According to r2SCAN, interstitial P in wurtzite AlN (P63mc) (charge +5) (remark: its structure depends on the supercell's size) has a smallest eigenvalue of the on-site force-constant matrix of P of 38.6 eV/Å², an on-site force constant of P along the intermediate principal axis of 41.3 eV/Å² and an on-site spring constant k_max of phosphorus in the direction of greatest stiffness of 52.6 eV/Å².